Computed values

| Crystal | Space group | Case | Functional | Result |
|---|---|---|---|---|
| tetragonal beryllium cadmium selenide (BeCd4Se5) | I-4, no. 82 | on the lattice of BeHg4Se5 | DFT-r2SCAN | calculated E_g^dir 1.439 eV |
| orthorhombic intermetallic Mg3CdIn2Bi2 | Fmmm, no. 69 | - | DFT-PBEsol | N(E) within ~0.4 eV of E_F 0.387 states/eV per atom; highest Gamma-point phonon wavenumber of the calculated cell 190.6 cm^-1; alloy formation enthalpy from the P4/mmm parent compounds Mg2InBi and Cd2InBi -5.524 meV/atom |